Computed values

bare C54-TiSi2(001) versus methylated amorphous SiO2 (a model of SiOCH), with 2.8 Si-CH3 and 1.4 OH per nm², initial uptake of tricarbonyl(trimethylenemethane)ruthenium after the inhibitor bis(dimethylamino)dimethylsilane (100 Pa; a layer with a one-molecule gap in each cell wherever it stays, which leaves SiOCH with none), precursor at 10 Pa
functional: transition-state theory on r2SCAN+rVV10 (no better than guessing on published processes)
remark: this method missed its lab check on sticking probabilities; first steps on ideal surfaces, not a film's selectivity; one patch of a glass that a learned potential made; the limits are for a further step that takes 1 s or no time; the slab has a lower form; the slab may have a lower form; this approach missed its lab check on selectivity; uptake on SiOCH may be too low; uptake on TiSi2(001) may be too high
log₁₀ of uptake rate on TiSi2(001) over SiOCH (lower limit, 250 °C): 9.7
log₁₀ of uptake rate on TiSi2(001) over SiOCH (lower limit, 350 °C): 8.9
upper limit of log10 of the uptake rate on TiSi2(001) over that on SiOCH at 250 °C: 11.1
upper limit of log10 of the uptake rate on TiSi2(001) over that on SiOCH at 350 °C: 12.2